Calculated properties

Formula & Space group & Theory & Result \\
\hline
NbCo4Ru & No. 216 & r²SCAN & shortest Co–Co bond length 2.36 angstrom; NN Co–Ru separation 2.76 angstrom; NN Nb–Co separation 2.76 angstrom \\
Zn(OH)F & No. 62 & r²SCAN & zinc electric field gradient (Vzz) -2.46 ×10²¹ V/m²; η of the EFG at Zn 0.28; magnitude of CQ(Zn) 7.25 MHz; highest pure quadrupole resonance frequency of zinc 2.14 MHz; oxygen electric field gradient (Vzz) 10.4 ×10²¹ V/m²; η of the EFG at O 0.01 \\